Simulation summary

PBEsol run on CoMo2NiSi2 [R-3m, rhombohedral] finished: volume = 14.2 Å³/atom